At the PET-OMat-S (machine-learned potential) level, Mg5Bi in P-62m shows an energy of formation of 0.0 eV/atom.